Task: estimate the HSE06 result for a phosphorus-for-oxygen substitution in quartz (silicon(IV) oxide) (P3221, trigonal) (charge +1, spin 1, about C1 symmetry, nucleus: O with 2 Si at 1.62 to 1.63 Å, 2.87 Å from the atom with the most spin) (remark: the ground state is unsure).
Answer: ¹⁷O A_iso -16.9 MHz, ¹⁷O anisotropic HFCC A_aniso (A∥ = A_iso + 2A_aniso) -4.02 MHz, ¹⁷O nuclear quadrupole coupling e²Qq/h -4.92 MHz, electric field gradient asymmetry parameter 0.46, site spin magnetisation (Voronoi-cell integration) 0.059 electrons and l = 0 projected spin population in the atom's PAW sphere 0.004 electrons

Q: What does PBEsol on HSE06 geometries give for Sn on Hf's site next to interstitial H in monoclinic HfO2 (P21/c) (charge 0, spin 1/2, about C1 symmetry, nucleus: O with 2 Hf at 2.02 to 2.10 Å and 1 Sn at 2.05 Å, 2.05 Å from the atom with the most spin) (remark: this charge is never the stable one)?
A: The ¹⁷O A_iso is -63.6 MHz, the ¹⁷O anisotropic HFCC A_aniso (A∥ = A_iso + 2A_aniso) is -10.4 MHz, the ¹⁷O nuclear quadrupole coupling e²Qq/h is -2.19 MHz and the site spin magnetisation (Voronoi-cell integration) is 0.071 electrons.